Simulation summary

a rhombohedral Ge3C(11-20) slab (R3m) (5.5 Å thick) was studied in DFT (r2SCAN) (remark: doubtful: it includes the strain energy of another functional's geometry), where its surface energy γ equals 0.87 J/m2.
a rhombohedral PbSrCl4(11-20) slab (R-3m) (7.5 Å thick) was studied in r2SCAN+rVV10+SOC (remark: doubtful: it includes the strain energy of another functional's geometry), where its surface energy γ equals 0.38 J/m2.
Within SevenNet-l3i5 (machine-learned potential), the (11-20) surface of NiAs-type CrSb (P63/mmc) (8.0 Å film) is found to have a surface energy γ of 1.09 J/m2.
a cubic Pb3Na(111) slab (Pm-3m) (11.2 Å thick) was studied in PET-OMAD-S (machine-learned potential), where its surface energy γ equals 0.27 J/m2.
Within MACE-MPA-0 (machine-learned potential), an orthorhombic W2GeSi3(001) slab (Imma) (8.0 Å thick) is found to have a surface energy γ of 2.01 J/m2.
an orthorhombic RuTiO4(100) slab (Cmmm) (12.9 Å thick) was studied in DFT-PBEsol, where its surface energy γ equals 1.06 J/m2.
Within PET-MAD-S 1.6+D3(BJ) (machine-learned potential), a tetragonal LiCsTeO4(100) slab (I-4) (15.1 Å thick) is found to have a surface energy γ of 0.38 J/m2.
Within DFT-PBEsol, a WC-type molybdenum phosphide(11-20) slab (11.2 Å thick) is found to have a surface energy γ of 2.71 J/m2.
A (001)-oriented surface of orthorhombic HfO2 (hafnia) (Pbca) (5.1 Å thick) was studied in DFT-PBE, where its surface energy γ equals 1.50 J/m2.
The (100) surface of orthorhombic ZnGeN2 (Pna21) (13.8 Å film) was studied in optB88-vdW (remark: doubtful: it includes the strain energy of another functional's geometry), where its surface energy γ equals 1.80 J/m2.
Within DFT (r2SCAN), the (110) surface of PdSn4 (Ccce) (5.6 Å film) is found to have a surface energy γ of 0.49 J/m2.
a tetragonal AlAgCo(100) slab (I4mm) (7.3 Å thick) was studied in DFT-PBEsol (remark: doubtful: it includes the strain energy of another functional's geometry), where its surface energy γ equals 2.10 J/m2.
The (11-20) surface of In3P2As (P3m1) (6.4 Å film) was studied in PET-OMAD-S (machine-learned potential), where its surface energy γ equals 0.66 J/m2.
Within WC, the (11-20) surface of Zn2SeTe (P3m1) (6.1 Å film) (remark: doubtful: it includes the strain energy of another functional's geometry) is found to have a surface energy γ of 0.30 J/m2.
a trigonal CrMo2WN4(11-20) slab (P-3m1) (7.0 Å thick) was studied in PET-OMat-S (machine-learned potential), where its surface energy γ equals 2.04 J/m2.
Within DFT-PBEsol, an orthorhombic InNiPdSb(100) slab (Pmn21) (3.6 Å thick) is found to have a surface energy γ of 0.97 J/m2.
an orthorhombic AlB2P3(110) slab (Cmc21) (10.3 Å thick) was studied in r2SCAN+D4 (remark: doubtful: it includes the strain energy of another functional's geometry), where its surface energy γ equals 1.40 J/m2.
Within DFT-PBE, a marcasite iron ditelluride(001) slab (Pnnm) (5.8 Å thick) (remark: doubtful) is found to have a surface energy γ of 0.95 J/m2.
a hexagonal LiRbO(11-20) slab (P63/mmc) (6.8 Å thick) was studied in PBE+D3(BJ) (remark: doubtful: it includes the strain energy of another functional's geometry), where its surface energy γ equals 0.69 J/m2.
Within optB86b-vdW, an orthorhombic Nb2GeS(010) slab (Imm2) (5.2 Å thick) (remark: doubtful: it includes the strain energy of another functional's geometry) is found to have a surface energy γ of 2.28 J/m2.
Within PW91, a cubic PtHfSi(110) slab (F-43m) (4.3 Å thick) (remark: doubtful: it includes the strain energy of another functional's geometry) is found to have a surface energy γ of 2.03 J/m2.
The (110) surface of Ti2AgZn (P4/mmm) (6.0 Å film) was studied in MACE-MPA-0 (machine-learned potential), where its surface energy γ equals 1.46 J/m2.
a trigonal VTa2C3(10-10) slab (P-3m1) (5.4 Å thick) was studied in DFT-PBE, where its surface energy γ equals 3.19 J/m2.
Within DFT-PBE, the (11-20) surface of Na2PtC2 (P-3m1) (9.1 Å film) is found to have a surface energy γ of 0.41 J/m2.